According to r2SCAN+rVV10, the reaction N-H* + ZrCl4 → N-ZrCl3* + HCl (first ligand exchange) on α-cristobalite SiO2(101) surface with 4.9 NH2/nm² (cell area 1.63 nm²) (remark: the surface is metastable, as it has a lower form) has a zero-point correction to the activation barrier (from the adsorbed state) of -0.15 eV, a zero-point correction to the transition-state energy (relative to the separated reactants) of -0.13 eV, a zero-point correction to the adsorption energy before reaction of 0.02 eV and a zero-point correction to the reaction energy (from the separated reactants to the separated products) of -0.15 eV.
At the r2SCAN+rVV10 level, the reaction Si2H6(g) + H* → Si2H5* + H2(g) (exchange with a surface group; the molecule's Si atom gives one of its own H atoms to the leaving group, and takes the surface's) at a surface Si atom on H-covered Si(111) (1.15 nm² cell) shows a zero-point correction to the activation barrier (from the adsorbed state) of -0.11 eV, a zero-point correction to the transition-state energy (relative to the separated reactants) of -0.10 eV, a zero-point correction to the adsorption energy before reaction of 0.02 eV and a zero-point correction to the reaction energy (from the separated reactants to the separated products) of -0.11 eV.
According to r2SCAN+rVV10, the reaction SiCl3* + H* → SiCl2* + HCl(g) (elimination from an adsorbed fragment; the group's Cl leaves with the other site's H, and its Si atom bonds to that site) at two bonded surface atoms (Ge-SiCl3 and Ge-H) on Si(110) with all other surface sites terminated by H (cell area 1.25 nm²) (remark: the saddle may be that of another motion) has a zero-point correction to the activation barrier of -0.06 eV.